Calculated properties

[MoO$_3$(C$_7$H$_4$O$_3$)(H$_2$O)]2- in aqueous media (octahedral, singlet, ligand bound by 1 carboxyl O and 1 phenolic O; ligand, in any protonation state: salicylate) was studied in B3LYP-D4/C-PCM with 12 explicit outer waters, where its average bond distance between Mo and the ligand's phenolic O equals 2.105 angstrom, its mean Mo–O_carboxyl distance equals 2.176 angstrom, its Mo–oxo bond length (avg.) equals 1.751 angstrom, its average molybdenum–water bond length equals 2.380 angstrom, its number of H-bonds donated to outer-shell waters equals 2 and its total number of HBs accepted from the outer solvating waters equals 8.